{"formula": "clean, distorted cubic TaN(100) surface", "case": "Si atom (in C3H10NSi; bonded to N and 3 C) of reacted SiMe3(NHSiMe3) (split into C3H10NSi (on Ta) and C3H9Si (on Ta)), adsorbed at an areal density of 0.65/nm²", "xc": "r2SCAN+rVV10", "remark": "the thin slab distorts; the surface is metastable, as it has a lower form; other products may be lower", "bond length Si-N [Å]": 1.72, "shortest bond length Si-C [Å]": 1.87, "longest bond length Si-C [Å]": 1.89, "height above the adsorbate-free surface's top heavy atom [Å]": 2.7}
{"formula": "clean NiAl(110)", "case": "Si atom (bonded to 2 N and 2 C) of intact adsorbed SiMe2(NMe2)2, adsorbed at an areal density of 1.08/nm²", "xc": "r2SCAN+rVV10", "bond length Si-N [Å]": 1.80, "shortest bond length Si-C [Å]": 1.85, "longest bond length Si-C [Å]": 1.87, "height above the adsorbate-free surface's top heavy atom [Å]": 3.4}
{"formula": "clean (-111)-oriented monoclinic ZrO2 surface", "case": "Si atom (bonded to 2 N and 2 C) of intact adsorbed SiMe2(NMe2)2, adsorbed at an areal density of 0.75/nm²", "xc": "r2SCAN+rVV10", "bond length Si-N [Å]": 1.80, "shortest bond length Si-C [Å]": 1.87, "longest bond length Si-C [Å]": 1.88, "height above the adsorbate-free surface's top heavy atom [Å]": 2.2}
{"formula": "clean (-111)-oriented monoclinic HfO2 surface", "case": "Si atom (in C3H10NSi; bonded to N and 3 C) of reacted SiMe3(NHSiMe3) (split into C3H9Si (on O) and C3H10NSi (on Hf)), adsorbed at an areal density of 0.76/nm²", "xc": "r2SCAN+rVV10", "remark": "other products may be lower", "bond length Si-N [Å]": 1.73, "bond length Si-C [Å]": 1.87, "height above the adsorbate-free surface's top heavy atom [Å]": 2.2}
{"formula": "(101) face of alpha-cristobalite SiO2 carrying 4.9 hydroxyls per square nanometre as single silanols", "case": "Si atom (in C4H11NSi; bonded to N and 2 C, and to O of the surface) of the adsorbed product of the step O-SiMe2(NMe2)* + H → O-SiMe(NMe2)(CH2)* + H2 (earlier: SiMe2(NMe2)2 binds at O-H and loses NMe2 as HNMe2), adsorbed at an areal density of 0.61/nm²", "xc": "r2SCAN+rVV10", "remark": "the product may have lower forms", "bond length Si-N [Å]": 1.76, "shortest bond length Si-C [Å]": 1.83, "longest bond length Si-C [Å]": 1.85, "bond length Si-O (to the surface) [Å]": 1.64, "height above the adsorbate-free surface's top heavy atom [Å]": 1.6}
{"formula": "gallium mononitride", "case": "Si(Ga)-Li(Ga) complex, defect charge -1, Cs point symmetry", "xc": "r²SCAN", "remark": "further local modes may be missing", "bond length Si-N (the shortest at the defect) [Å]": 1.721, "net spin moment [μB]": 0}
{"formula": "β-trisilicon tetranitride", "sg": "P6_3/m", "case": "Si(N) center, defect charge +1, C3 point symmetry", "xc": "PBEsol at r2SCAN's lattice", "bond length Si-N (at the defect) [Å]": 1.933}